First-principles data

[r2SCAN] Eu1 Hf1 K1 Nb1 O6 (P4/nmm) (remark: doubtful: it includes the strain energy of another functional's geometry): ΔHf = -3.18 eV atom⁻¹
[PBE+D3(BJ)] Ca1 Cd1 Sb1 (P-62m): ΔHf = -0.56 eV atom⁻¹
[PBEsol] C4 V1 Zr5 (P-3m1): ΔHf = -0.64 eV atom⁻¹
[PBEsol] Fe1 Mn1 Ni2 (Imm2): ΔHf = 0.00 eV atom⁻¹
[PBEsol] As6 Ga5 Sb1 (P31m): ΔHf = -0.14 eV atom⁻¹
[r2SCAN] Co6 Ge6 Ta1 (P6/mmm): ΔHf = -0.09 eV atom⁻¹
[SevenNet-l3i5 (machine-learned potential)] La1 Lu1 O6 Y2 (P3m1): ΔHf = -3.47 eV atom⁻¹
[PBE] Co2 Cu1 Ta1 (P3m1) (remark: doubtful: it includes the strain energy of another functional's geometry): ΔHf = 0.26 eV atom⁻¹
[PBEsol] Ba3 Ge1 Se4 (Pm-3m): ΔHf = -1.43 eV atom⁻¹
[PBE] Si8 Ta1 W3 (C2/m): ΔHf = -0.35 eV atom⁻¹
[LDA] MgCdZn4O6 (Cm) (remark: doubtful: it includes the strain energy of another functional's geometry): ΔHf = -1.69 eV atom⁻¹
[optB88-vdW] Ge2 Pb1 Si1 (Ima2), ordered Ima2 structure (remark: doubtful: it includes the strain energy of another functional's geometry): ΔHf = 0.26 eV atom⁻¹
[PBEsol] Ge3 Hf1 O8 (C2/m): ΔHf = -2.19 eV atom⁻¹
[r2SCAN] O6 Pb2 Sn1 Zr1 (Pmm2) (remark: doubtful: it includes the strain energy of another functional's geometry): ΔHf = -2.21 eV atom⁻¹
[PBE] Mo1 S2 Se2 Sn1 (P-6m2) (remark: doubtful: it includes the strain energy of another functional's geometry): ΔHf = -0.33 eV atom⁻¹
[rSCAN] ordered In0.5Al0.5Bi (P3m1): ΔHf = -0.01 eV atom⁻¹
[PBE] Ir4GeSi3 (Pm): ΔHf = -0.58 eV atom⁻¹
[LDA] C4 Ti3 V3 (P3m1): ΔHf = -0.57 eV atom⁻¹
[PET-OMAD-S+D3(BJ) (machine-learned potential)] Cd1 Mg2 Te4 Zn1 (P3m1): ΔHf = -0.51 eV atom⁻¹
[revTPSS] Pb2ZnSeTe2 (P3m1) (remark: doubtful: it includes the strain energy of another functional's geometry): ΔHf = -0.32 eV atom⁻¹
[rev-vdW-DF2] Mo1 Se6 Sn1 Ti1 (P3m1): ΔHf = -0.57 eV atom⁻¹
[PBEsol] C1 Hf1 N1 W1 (R3m): ΔHf = -0.82 eV atom⁻¹
[revPBE] La1 Li1 O7 Sb2 (I-4m2) (remark: doubtful: it includes the strain energy of another functional's geometry): ΔHf = -1.67 eV atom⁻¹
[LDA] Sn2SSe (Amm2) (remark: doubtful: it includes the strain energy of another functional's geometry): ΔHf = -0.50 eV atom⁻¹